First-principles data

At the HSE level, Ru on Sn's site in rutile SnO2 (P42/mnm) (charge 0, spin 1, about D2h symmetry, nucleus: Sn with 6 O at 2.06 to 2.07 Å, 3.7 Å from the atom with the most spin, mean of 4 alike) (remark: the isotropic part lacks core polarization) shows an A(¹¹⁹Sn) principal value (smallest in magnitude) of 14.2 MHz, an A(¹¹⁹Sn) principal value (middle in magnitude) of 14.4 MHz and a tin-119 hyperfine tensor eigenvalue with the largest absolute value of 15.7 MHz.